Calculated properties

crystal  system  theory  remark  result
amorphous HfO2 surface bearing 6.7 OH groups per nm²  reaction O-H* + Hf(NEtMe)4 → O-Hf(NEtMe)3* + HNEtMe (Hf(NEtMe)4 = tetrakis(ethylmethylamido)hafnium) at a full inhibitor layer of ethanol (bound by EtOH + OH* → C2H5O* + H2O; 5.9 per nm²), less one molecule per cell,, 1.19 nm² cell, gas at 10 Pa  transition-state theory on rev-vdW-DF2//r2SCAN+rVV10  not checked against measurements; crowded by its periodic images; one patch of a glass that a learned potential made; with estimated vibrations  log10 of the site-normalized net reaction rate in s⁻¹ at 150 °C, with competing channels neglected -27.2; log10 of the site-normalized net reaction rate in s⁻¹ at 250 °C, with competing channels neglected -23.4; log10 of the site-normalized net reaction rate in s⁻¹ at 350 °C, with competing channels neglected -20.8
clean TiN (100) facet  reaction Ru(EtCp)2 → C14H17Ru* + H* (by C-H scission, on the surface's metal atoms; Ru(EtCp)2 = bis(ethylcyclopentadienyl)ruthenium) at a full inhibitor layer of 1-octanethiol (bound by OctSH → C8H17S* + ½ H2; 5.6 per nm²), less one molecule per cell,, 1.78 nm² cell, gas at 10 Pa  transition-state theory on r2SCAN+rVV10  not checked against measurements; from a constrained structure, not a true saddle; the reference layer relaxed to a lower form; with estimated vibrations  Arrhenius activation energy referenced to the adsorbed state at 250 °C 2.84 eV; lg(A/s⁻¹) for the forward reaction of the adsorbed reactant, T = 250 °C 13.5; base-10 logarithm of the unimolecular rate constant from the adsorbed state in s⁻¹ at 250 °C -13.8; log10 of the reaction probability at 250 °C -27.7
bare Cu(111) slab  reaction HfCpCl3 → Hf(C5H5)Cl2* + Cl* (HfCpCl3 = trichloro(cyclopentadienyl)hafnium) at a full inhibitor layer of acetic acid (bound by AcOH → C2H3O2* + ½ H2; 6.7 per nm²), 1.48 nm² cell  optB88-vdW//r2SCAN+rVV10  not checked against measurements; an unconfirmed saddle; the inhibitors move aside, over an unknown barrier  saddle-point energy relative to the isolated reactants 0.36 eV; activation barrier from the adsorbed state 0.91 eV; ΔE_TS = E_TS(with inhibitor) − E_TS(without inhibitor), best site on each surface 1.00 eV
bare W(110) slab  reaction [C4H10O3P]H* + MoF6 → [C4H10O3P]MoF5* + HF at a full inhibitor layer of butylphosphonic acid (bound by BuPO3H2 → PC4H10O3* + ½ H2; 5.4 per nm²), 1.48 nm² cell, gas at 10 Pa  transition-state theory on r2SCAN+rVV10  not checked against measurements; an unconfirmed saddle; each molecule is taken to wait as the bound ion; its electronic state is in doubt; the adsorbed precursor is ionized, so this holds only at about one per cell; the separated products may be too high; with estimated vibrations  log10 of the site-normalized net reaction rate in s⁻¹ at 250 °C, with competing channels neglected 2.3; log10 of the site-normalized net reaction rate in s⁻¹ at 400 °C, with competing channels neglected 4.0; log10 of the site-normalized net reaction rate in s⁻¹ at 550 °C, with competing channels neglected 4.1
bare Ru(0001) slab  reaction [C6H6N]* + Hf(MeCp)2Me2 → Me* + [C6H6N]Hf(MeCp)2Me* (Hf(MeCp)2Me2 = dimethylbis(methylcyclopentadienyl)hafnium) at a full inhibitor layer of aniline (bound by aniline → C6H6N* + ½ H2; 1.9 per nm²), 1.57 nm² cell  r2SCAN+rVV10  an unconfirmed saddle  partial charge of the reacting Ru atom at the transition state from Bader analysis 0.09 e; partial charge of the reacting N atom at the transition state from Bader analysis -1.17 e; partial charge of the reacting Hf atom at the transition state from Bader analysis 2.17 e; partial charge of the reacting C atom at the transition state from Bader analysis -0.49 e
amorphous SiO2 surface bearing 4.1 OH groups per nm²  reaction RuCpEt(CO)2 → Ru(C5H5)Et(CO)* + CO (RuCpEt(CO)2 = dicarbonyl(cyclopentadienyl)(ethyl)ruthenium) at a full inhibitor layer of acetic acid (bound by AcOH + OH* → C2H3O2* + H2O; 3.4 per nm²), less one molecule per cell,, 1.45 nm² cell  rev-vdW-DF2//r2SCAN+rVV10  not checked against measurements; one patch of a glass that a learned potential made; the slab has a lower form  ΔE_r for forming the adsorbed products from the non-interacting reactants 1.51 eV